Formula & Space group & System & Functional & Remark & Result & experimental value \\
\hline
Hf3Ta2SbN6 & P3m1 & on the lattice of Hf3Ta2WN6 & AM05 & - & average DOS within approximately ±0.4 eV of the Fermi level 0.247 states/eV per atom & - \\
InSnSb (indium tin antimonide) & I4mm & lattice parameters set to InSnBi values & DFT-HSE06 & doubtful & mean Fermi speed 11.40 10⁵ m/s & - \\
cubic perovskite TlNiF$_3$ & Pm-3m & - & DFT-r2SCAN & - & theoretical band-gap energy 2.72 eV & - \\
TiSHCl & R3m & - & rVV10 & - & directionally averaged hole effective mass (harmonic mean) 1.218 m_0 & - \\
Ag2SiTe3 & Imm2 & - & PET-MAD-S 1.6 (machine-learned potential) & - & volume per atom 30.6 Å^3/atom & - \\
Al$_3$SbAs$_2$ & P-3m1 & - & DFT-HSE06 & - & volume per atom 19.8 Å^3/atom & - \\
Gd$_4$BiSbN$_4$ & P4/mmm & - & BEEF-vdW & - & net magnetic moment μ 2.47 μB per atom & - \\
PuF$_3$ (plutonium fluoride) & P6$_3$/m & - & DFT-PBEsol & - & formation enthalpy -3.64 eV atom⁻¹ & PuF3 (P-3c1): formation enthalpy = -4.1087 eV/atom (298 K) \\
intermetallic CrRh$_4$ & I4/m & - & MS-B86bl & - & net magnetic moment μ 0.37 μB per atom & - \\
CdFe$_2$O$_4$ (cadmium iron oxide) & Imma & - & PBEsol+DMFT & - & maximum long-time d-shell magnetic moment in the paramagnetic phase 4.742 μ_B; maximum equal-time d-shell moment 4.766 μ_B & - \\
W$_3$Se$_4$STe & Cm & - & HSE06+D3(BJ) & - & theoretical band-gap energy 1.43 eV & - \\
Hf2N2O & C2/m & +2% biaxial strain in the (001) plane, other dimensions held & HSE06@PBE & - & theoretical lowest direct bandgap 3.569 eV & - \\
UTcC$_2$ (uranium technetium carbide) & Pnma & [001], [100] shear strain component = +3% & PET-OMat-S (machine-learned potential) & - & E$_{strained}$ − E$_{unstrained}$ 5.846 meV per atom; τ 5.176 GPa & - \\
In$_3$Se (indium selenide) & R-3m & - & HSEsol & - & average DOS within approximately ±0.2 eV of the Fermi level 0.307 states/eV per atom; mean Fermi speed 10.46 10⁵ m/s; energy relative to the Imm2 phase -33.76 meV per atom & - \\
LiCd$_2$GaS$_4$ (lithium cadmium gallium sulfide) & I-42m & - & WC & - & theoretical band-gap energy 1.86 eV & - \\
Hf$_3$PtSe$_8$ (hafnium platinum selenide) & P-3m1 & - & r2SCAN+D3(BJ) & - & theoretical lowest direct bandgap 1.294 eV & - \\